We ran DFT-PBEsol on LaGeO2Br (space group I4mm) and found that its atomic volume is 18.4 A^3/atom. We ran DFT-r2SCAN on Sr2MoO5 (space group C2) and found that its atomic volume is 17.4 A^3/atom.